Calculated properties

formula & symmetry & system & functional & result \\
\hline
U$_2$TlSe$_6$ (uranium thallium selenide) & Immm, orthorhombic & - & r²SCAN & density of states within about 0.2 eV of the Fermi level 0.229 states/eV per atom; spin polarisation near the Fermi level 62.42 %; largest spin moment on one atom 2.018 μB \\
RhPt2Pd8 & C2/m & (001) surface, 17.7 Å film & SOGGA & density of states within about 0.2 eV of the Fermi level 2.042 states/eV per atom \\
Co$_3$Ni$_2$Ag intermetallic & P-6m2, hexagonal & (11-20) face, 6.4 Å thick & GGA-PBEsol & density of states within about 0.2 eV of the Fermi level 1.160 states/eV per atom; spin polarisation near the Fermi level -77.05 %; largest spin moment on one atom 1.932 μB \\
CrIr$_3$ intermetallic & Pm-3m, cubic & (111) face, 4.4 Å thick & r²SCAN & density of states within about 0.2 eV of the Fermi level 1.149 states/eV per atom; largest spin moment on one atom 3.202 μB \\